DFT results

Calculations on the reaction O-H* + SiH4 → O-SiH3* + H2 on a-SiO2 with a surface OH coverage of 4.1 per nm² (1.45 nm² supercell, gas pressure 10 Pa) with transition-state theory on rev-vdW-DF2//r2SCAN+rVV10 (remark: not checked against measurements; one patch of a glass that a learned potential made; the slab has a lower form) yield a log10 k in s⁻¹ for the product desorption step at 250 °C of 12.4.